crystal	space group	system	method	remark	result
(110) CuFeO surface	P4/nmm, #129	film thickness 8.0 Å	PBEsol	not the ground state; doubtful: the cell, or its vacuum, may be too small for this result	γ_surf 0.9 J m-2
CrTi3N4	Pmmm, #47	-	PBEsol	-	unit-cell edge length a 2.961 Å; unit-cell parameter b 4.183 Å; c-axis length 5.855 Å
RbO4Br	Pnma, #62	-	SCAN	doubtful	hole effective mass (harmonic mean over directions) 6.430 m₀
PbPdYb	P-62m, #189	-	r²SCAN	-	c-axis length 3.779 Å
(110) ZnInScSe3 surface	Cmcm, #63	film thickness 3.7 Å	HSE06	-	calculated band-gap energy 2.2 eV
CuLi2As	P-3m1, #164	Na_{Li}, 1/36 substitution	LDA	doubtful: it includes the strain energy of another functional's geometry	substitution energy E_sub 0.7 eV
(110) Zn3Cu2Ni surface	P4/mmm, #123	film thickness 7.6 Å	r²SCAN	-	γ_surf 1.6 J m-2
(101) Co2CaSb2 surface	I4/mmm, #139	film thickness 11.8 Å	r²SCAN	-	electronic density of states near the Fermi level (within about 0.2 eV) 0.432 states/eV per atom; spin polarization P close to the Fermi level 7.42 %; largest local spin magnetic moment μ_spin 1.849 Bohr magnetons
GaZnAg	I4mm, #107	-	HSE06	-	electronic density of states near the Fermi level (within about 0.4 eV) 0.211 states/eV per atom
TiHfGe2O8	Imm2, #44	-	HSE06	-	calculated maximum gap around the Fermi energy 3.466 eV; calculated energy of the lowest unoccupied state relative to the highest occupied state 3.466 eV
(001) SnZnCa surface	Pnma, #62	film thickness 15.9 Å	HSEsol	-	electronic density of states near the Fermi level (within about 0.2 eV) 0.175 states/eV per atom
(110) GaInTi2 surface	P4/mmm, #123	film thickness 8.1 Å	r²SCAN	-	E_vac − EF 4.1 eV
Cu2GeS3	Imm2, #44	Si_{Ge}, 1/5 substitution	r2SCAN+D3(BJ)-ATM	doubtful: it includes the strain energy of another functional's geometry	substitution energy E_sub -0.8 eV
ZnAg7Au3	P3, #143	neutral Au_{i}, supercell size: 33 atoms, reference: pure elements	r2SCAN+SOC	doubtful: it includes the strain energy of another functional's geometry	defect formation energy -0.7 eV
(10-11) Mo5Ta2 surface	R-3m, #166	film thickness 11.4 Å	r²SCAN	-	mean nearest-neighbor separation 2.638 Å; distance between the top and bottom atomic planes of the slab 10.43 Å; minimum interatomic distance 2.527 Å
Ag4Pd5Pt	P4/mmm, #123	-	PBEsol	-	c44 76.39 GPa; Poisson's ratio (Voigt–Reuss–Hill average) 0.363; polycrystalline longitudinal sound velocity 4.377 km s⁻¹; vt (polycrystal) 2.032 km s⁻¹; Debye characteristic temperature from elastic data 274.1 K